α-quartz SiO$_2$(0001) surface with 9.7 geminal OH groups per nm², etch step (*O)SiCl3 + HCl(g) + H2O(g) → *OH + H2O(g) + SiCl4(g) (HCl breaking the last Si-O back bond, with H2O as the proton's relay; once the site has reacted with 1 HCl), cell area 1.44 nm² | RPBE//r2SCAN+rVV10 (remark: not checked against measurements; a proton is already shared or passed in the adsorbed state) | energy change on co-adsorbing the two unreacted molecules (negative means bound): -0.34 eV
H-Ge(110) surface with each top Ge atom singly terminated, etch step (*Ge)(*GeH)GeF2 + HF(g) + HF(g) → (*Ge)GeF3 + *GeH2 + HF(g) (HF breaking the Ge-Ge chain bond, with a second HF as the proton's relay; once the site has reacted with 1 HF), cell area 1.36 nm² | rev-vdW-DF2//r2SCAN+rVV10 (remark: not checked against measurements) | energy change on co-adsorbing the two unreacted molecules (negative means bound): -0.81 eV | energy of the separated products relative to the separated reactants: 0.42 eV | reaction energy E$_{rxn}$ (separated reactants to separated products, best of the sites sampled): 0.16 eV | reaction energy ΔE$_r$ (free reactants to adsorbed products, desorption excluded): 0.01 eV
β-Si$_3$N$_4$(0001) surface with 6.0 NH$_2$ groups and 6.0 NH groups per nm², etch step (*N)2SiF2 + HCl(g) + NH3(g) → (*N)SiClF2 + *NH + NH3(g) (HCl breaking the Si-N back bond, with NH3 as the proton's relay; once the site has reacted with 1 HF; the site also has a dative bond to *NH2), cell area 1.50 nm² | r2SCAN+rVV10 (remark: not checked against measurements; a proton is already shared or passed in the adsorbed state) | energy change on co-adsorbing the two unreacted molecules (negative means bound): -1.71 eV
Si$_{0.5}$Ge$_{0.5}$(100)-2×1 with one H saturating the dangling bond of each dimer atom, etch step (*Ge)(*Si)SiF2 + HF(g) + H2O(g) → (*Ge)SiF3 + *SiH + H2O(g) (HF breaking the Si-Si back bond, with H2O as the proton's relay; once the site has reacted with 1 HF), Si with initial-state bonds to F at 1.60 and 1.61 Å, to Si at 2.35 Å and to Ge at 2.39 Å, 2.35 Å bond cleaving, in a 1.22 nm² cell | RPBE//r2SCAN+rVV10 (remark: not checked against measurements; one random arrangement of the alloy) | energy change on co-adsorbing the two unreacted molecules (negative means bound): -0.14 eV | energy of the separated products relative to the separated reactants: -0.81 eV | reaction energy ΔE$_r$ (free reactants to adsorbed products, desorption excluded): -0.56 eV | energy required to desorb the volatile reaction product: -0.25 eV